Simulation summary

(001) SnF4, reaction Sn* + 4 F* + 4 Htfac(g) → Sn vacancy + Sn(tfac)4(g) + 4 HF(g) (tfac = trifluoroacetylacetonate) at a top Sn atom (originally bonded to 6 F), 1.65 nm^2 surface supercell by RPBE//r²SCAN+rVV10 (remark: r2SCAN+rVV10 missed its lab check on which materials etch) → overall energy of reaction per atom etched 3.27 eV
fluorinated monoclinic HfO2(-111) surface at a F coverage of 18.3 nm⁻², reaction Hf* + 4 F* + CH3SH(g) → Hf vacancy + HfF3(SCH3)(g) + HF(g) at a top Hf atom (originally bonded to 6 F; already out on the surface, 6.3 Å from its lattice site), 1.31 nm² supercell with the surface rebuilt by ωB97M-V//r²SCAN+rVV10 (remark: r2SCAN+rVV10 missed its lab check on which materials etch; the surface has many rebuilt forms, and lower ones may exist; the surface is metastable, as it has a lower form) → overall energy of reaction per atom etched 3.54 eV
β-phase ZrF4(-111), reaction Zr* + 4 F* + 4 HCOOH(g) → Zr vacancy + Zr(HCOO)4(g) + 4 HF(g) at a top Zr atom (originally bonded to 6 F), 1.80 nm^2 surface supercell by rev-vdW-DF2//r²SCAN+rVV10 (remark: r2SCAN+rVV10 missed its lab check on which materials etch) → overall energy of reaction per atom etched 3.06 eV
GaF3 (01-12) with one GaF3 unit added, reaction Ga* + 3 F* + 3 HBr(g) → GaBr3(g) + 3 HF(g) at the added Ga atom (originally bonded to 6 F), 2.01 nm^2 surface supercell by r²SCAN+rVV10 (remark: this method missed its lab check on which materials etch) → overall energy of reaction per atom etched 1.44 eV
fluorinated rutile SnO2(110) (9.3 F/nm²), reaction Sn* + 4 F* + 3 Htfac(g) → Sn vacancy + SnF(tfac)3(g) + 3 HF(g) (tfac = trifluoroacetylacetonate) at a top Sn atom (originally bonded to 5 O and 1 F), 1.29 nm^2 surface supercell by RPBE//r²SCAN+rVV10 (remark: r2SCAN+rVV10 missed its lab check on which materials etch; sensitive to the slab's thickness) → overall energy of reaction per atom etched 3.57 eV
bulk AgCl (space group Fm-3m), etch reaction AgCl(s) + DME(g) → AgCl(DME)(g) (DME = 1,2-dimethoxyethane) by rev-vdW-DF2//r²SCAN+rVV10 (remark: only r2SCAN+rVV10 has a lab check's verdict) → overall energy of reaction per atom etched 1.01 eV
bulk LiF (space group Fm-3m), etch reaction LiF(s) + 2 N2H4(g) → LiF(N2H4)2(g) by RPBE//r²SCAN+rVV10 (remark: only r2SCAN+rVV10 has a lab check's verdict) → overall energy of reaction per atom etched 0.82 eV
CaF2 (bulk) (space group Fm-3m), etch reaction CaF2(s) + 2 HBr(g) → CaBr2(g) + 2 HF(g) by r²SCAN+rVV10 → overall energy of reaction per atom etched 3.96 eV